DFT results

compound	symmetry	method	result
ScMnPdPt	Pmmm	DFT-r2SCAN	avg. Bader charge (Sc) 1.66 e; avg. Bader charge (Mn) 0.77 e; avg. Bader charge (Pd) -0.95 e; avg. Bader charge (Pt) -1.48 e
SrAu6Ge2	C2/m	DFT-r2SCAN	formation energy -0.2 eV/atom
La6Bi2Te3S	C2/m	r²SCAN+rVV10	formation energy -1.8 eV/atom
Na2MgCuH5	Cmc21	DFT-r2SCAN	a-axis electron effective mass 0.74 m_e; electron mass parallel to the b-axis 2.9 m_e; me* along c 6.3 m_e